tantalum solute at the Σ5 (310)[001] coincidence-site-lattice symmetric tilt boundary in bcc molybdenum (substituting for Mo 2.1 Å from the boundary plane, one solute atom per 0.78 nm²) was studied in r2SCAN (remark: this method missed its lab check), where its energy change on moving the solute from a substitutional site in bulk Mo to the segregation site equals 0.17 eV.